DFT results

At the DFT (PBE) level, NbCu in P63/mmc (remark: doubtful: it includes the strain energy of another functional's geometry) shows a formation energy per atom of 0.59 eV/atom.
According to optB88-vdW, monoclinic Sn<sub>2</sub>Ge<sub>2</sub>TeS<sub>5</sub> in P2<sub>1</sub>, No. 4 (remark: doubtful: it includes the strain energy of another functional's geometry) has a formation energy referenced to the P21/c phases of SnGeS<sub>3</sub> and SnGeTe<sub>3</sub> of 23.87 meV atom⁻¹.
According to DFT (PBE), the (100) surface of TlGaSeTe in P4/mbm (8.5 Å film) has a calculated bandgap energy of 0.79 eV.
At the r2SCAN meta-GGA level, a (110)-oriented surface of B2 AlCo in Pm-3m, No. 221 (8.0 Å thick layer) shows a work function φ of 4.92 eV.
At the DFT-LDA level, a (110)-oriented surface of monoclinic Ag<sub>2</sub>Mg in C2/m, No. 12 (11.9 Å thick layer) shows a calculated bandgap energy of 0.00 eV.
According to PET-OMat-S (machine-learned potential), a (11-20)-oriented surface of rhombohedral BiNaS<sub>2</sub> in R-3m, No. 166 (8.0 Å thick layer) has a surface formation energy of 0.34 J/m².
At the LAK level, Ta replacing Zr (site 1 of 2) in monoclinic TiZr<sub>2</sub>HfSi<sub>4</sub> in Pm, No. 6 (Ta doping level: 25%) shows a mean density of states in a window of roughly ±0.4 eV centred on E<sub>F</sub> of 0.317 states/eV per atom.
At the DFT (PBE) level, a (11-20)-oriented surface of rhombohedral Bi (9.2 Å thick layer) (remark: doubtful) shows a mean density of states in a window of roughly ±0.2 eV centred on E<sub>F</sub> of 0.251 states/eV per atom.
According to r2SCAN meta-GGA, Sb replacing Si (next to 3 Ge, 2 Si and 5 Ti) in monoclinic ordered TiGe<sub>0.75</sub>Si<sub>1.25</sub> in C2, No. 5 (Sb doping level: 20%) has a length of lattice vector a of 4.975 angstrom, a b lattice parameter of 8.573 angstrom, a unit cell dimension c of 8.744 angstrom, an avg. dopant–NN distance (10 neighbors) of 2.799 angstrom and a change in cell volume per atom of 6.000 %.
According to DFT (PBE), a neutral interstitial H atom in hexagonal MoTaC<sub>2</sub> in P-6m2, No. 187 (36-atom supercell, referenced to the pure elements) has a formation energy of -0.11 eV.
According to PBE+D3(BJ), hexagonal GaS has a m<sub>e</sub>* of 0.57 m_0.
According to MEAM (force field), a (001)-oriented surface of tetragonal Pt<sub>8</sub>Ti in I4/mmm, No. 139 (3.9 Å thick layer) has a surface formation energy of 2.50 J/m².
According to PET-OMAD-S+D3(BJ) (machine-learned potential), a (11-20)-oriented surface of trigonal AlB<sub>2</sub>P<sub>3</sub> in P3m1, No. 156 (8.5 Å thick layer) has a surface formation energy of 1.46 J/m².
According to r2SCAN meta-GGA, Ga substituting for Cd in a sheet of CdBr2 (1 in 12) has a length of lattice vector a of 4.006 angstrom, a geometric thickness (center to center of the outermost atoms) of 3.127 angstrom, an avg. dopant–NN distance (6 neighbors) of 2.774 angstrom and an areal strain based on area per atom of -0.274 %.
According to WC, the neutral Al vacancy (site 2 of 5) in trigonal ordered W<sub>0.5</sub>Mo<sub>0.5</sub>Al<sub>5</sub> in P312, No. 149 (supercell size: 36 atoms) has a mean density of states in a window of roughly ±0.4 eV centred on E<sub>F</sub> of 0.281 states/eV per atom.
At the DFT (PBEsol) level, a (110) thin film of CoHf (ca. 9 Å thick, outermost hafnium exchanged for gallium) shows a nearest-neighbour distance from a substitution site to the rest of the slab of 2.599 angstrom.